Calculated properties

crystal, space group, method, result
ZnH4C4O4, C2/c, r2SCAN, me* 4.40 m_e
EuTiSiO5, C2/c, r2SCAN, electron effective mass mn* (density of states) 3.3 m_e; effective density of states at the conduction band edge at room temperature 1.5e+20 per cm³; energy of the next same-spin conduction band above the lowest conduction band 0.00 eV; spin splitting between the conduction band edges 0.29 eV; mh* 23 m_e; density of states effective mass of holes 15 m_e
chalcopyrite ZnSiP2, I-42d, r2SCAN, VB1–VB2 splitting 0.06 eV
LaZnGa, P63/mmc, r2SCAN, interband ε2 averaged over 800–2500 nm 32